First-principles data

At the optB88-vdW//rev-vdW-DF2 level, a C5H4Me adsorbate layer on the (111) facet of Ir (1.61 nm² cell) (remark: not checked against measurements) shows an average formation energy per adsorbate with respect to CH4 and H2 gases, 0.6 adsorbates/nm² of 4.16 eV, an average formation energy per adsorbate with respect to CH4 and H2 gases, 1.2 adsorbates/nm² of 4.26 eV, an average formation energy per adsorbate with respect to CH4 and H2 gases, 1.9 adsorbates/nm² of 4.35 eV, an average formation energy per adsorbate with respect to CH4 and H2 gases, 2.5 adsorbates/nm² of 4.41 eV and an average formation energy per adsorbate with respect to CH4 and H2 gases, 3.1 adsorbates/nm² of 4.99 eV.

According to RPBE//rev-vdW-DF2, the elementary step cyclo[C(CH2)CCCCHCH]* → cyclo[C(CH)CCCCHCH]* + H* on the Ru(10-15) surface (remark: not checked against measurements) has an energy of reaction with all species adsorbed separately of 0.21 eV.

At the r2SCAN meta-GGA level, an O atom (bonded to 2 Ga and 1 Zn; 3.28 Å from the defect) at interstitial H (charge +1; as a hydroxyl; nearest metals Ga at 2.5 Å, Ga at 2.5 Å, In at 2.6 Å, Ga at 2.9 Å and Ga at 3.3 Å) in a-InGaZnO (In:Ga:Zn = 1:2:1) (remark: not checked against measurements; a learned potential made the glass; without the cell's charged background, about 0.2 eV higher per unit of positive charge; with the core hole its sign may differ) shows an initial-state ΔBE(O 1s) vs. the O mean in the defect-free film of 0.23 eV and an initial-state O 1s core-level binding energy shift relative to the same atom in the defect-free structure of 0.16 eV.

According to HSE06 hybrid DFT, an O vacancy near the interface of amorphous Al2O3 on amorphous In3GaZn2O8 (0.4 Å into the amorphous In3GaZn2O8 from interface 1) (remark: one site in one model; one charge is only metastable; the glass itself may hold the carrier; a lower structure may be missing; this method missed its lab check) has an E(+2/0) − E_V, with E_V of amorphous In3GaZn2O8 of 3.01 eV.